Computed values

## non-crystalline zinc indium oxide (Zn0.63In0.37O1.185)
r2SCAN meta-GGA results
remark: a learned potential made the glass
static dielectric constant: 13.3

## non-crystalline Al0.67Hf0.18Si0.15Ox
r2SCAN meta-GGA results
remark: a learned potential made the glass
static dielectric constant: 9.59

## non-crystalline Si0.56B0.25P0.1Li0.09Ox
r2SCAN meta-GGA results
remark: a learned potential made the glass
static dielectric constant: 4.06

## amorphous Si61La39 oxide
r2SCAN meta-GGA results
remark: a learned potential made the glass
static dielectric constant: 11.9

## non-crystalline Hf-Zr-O-N (cation ratio Hf:Zr = 54:46, N/(N+O) = 0.5)
r2SCAN meta-GGA results
remark: a learned potential made the glass
static dielectric constant: 27.4

## non-crystalline In0.41Zn0.4Hf0.19Ox
r2SCAN meta-GGA results
remark: a learned potential made the glass
static dielectric constant: 16.6

## non-crystalline Si–Se (33 at.% Si and 67 at.% Se)
r2SCAN meta-GGA results
remark: a learned potential made the glass
static dielectric constant: 5.82

## amorphous Al55Ca26Si19 oxide
r2SCAN meta-GGA results
remark: a learned potential made the glass
static dielectric constant: 8.67

## non-crystalline Hf0.74Si0.19Al0.07Ox
r2SCAN meta-GGA results
remark: a learned potential made the glass
static dielectric constant: 14.0

## non-crystalline B-Si-Al-O-N (cation ratio B:Si:Al = 38:34:28, N/(N+O) = 0.44)
r2SCAN meta-GGA results
remark: a learned potential made the glass
static dielectric constant: 6.36

## amorphous Sn46In27Hf16Ga11 oxide
r2SCAN meta-GGA results
remark: a learned potential made the glass
static dielectric constant: 15.8

## non-crystalline Si-B-O-N (cation ratio Si:B = 81:19, N/(N+O) = 0.37)
r2SCAN meta-GGA results
remark: a learned potential made the glass
static dielectric constant: 5.10

## non-crystalline HfLaOx (Hf:La = 95:5)
r2SCAN meta-GGA results
remark: a learned potential made the glass
static dielectric constant: 18.6

## non-crystalline SnInZrOx (Sn:In:Zr = 80:14:6)
r2SCAN meta-GGA results
remark: a learned potential made the glass
static dielectric constant: 13.9

## non-crystalline Si0.5Na0.31Ti0.19Ox
r2SCAN meta-GGA results
remark: a learned potential made the glass
static dielectric constant: 7.26

## non-crystalline SiBOx (Si:B = 89:11)
r2SCAN meta-GGA results
remark: a learned potential made the glass
static dielectric constant: 3.63

## amorphous Si71Y29 oxynitride with 61% N
r2SCAN meta-GGA results
remark: a learned potential made the glass
static dielectric constant: 12.1

## non-crystalline Ge–As–Te–Se (25 at.% Ge, 32 at.% As, 28 at.% Te and 15 at.% Se)
r2SCAN meta-GGA results
remark: a learned potential made the glass
static dielectric constant: 18.6

## non-crystalline SnZrSiOx (Sn:Zr:Si = 61:24:15)
r2SCAN meta-GGA results
remark: a learned potential made the glass
static dielectric constant: 14.2

## amorphous Si79Mg21 oxynitride with 16% N
r2SCAN meta-GGA results
remark: a learned potential made the glass
static dielectric constant: 5.52

## non-crystalline Si-O-N (N/(N+O) = 0.35)
r2SCAN meta-GGA results
remark: a learned potential made the glass
static dielectric constant: 5.48

## non-crystalline Ge–As–Te–Se (28 at.% Ge, 28 at.% As, 23 at.% Te and 21 at.% Se)
r2SCAN meta-GGA results
remark: a learned potential made the glass
static dielectric constant: 16.1

## non-crystalline B0.66Zn0.19Ba0.15Ox
r2SCAN meta-GGA results
remark: a learned potential made the glass
static dielectric constant: 7.64

## amorphous Si70Mg30 oxynitride with 31% N
r2SCAN meta-GGA results
remark: a learned potential made the glass
static dielectric constant: 7.76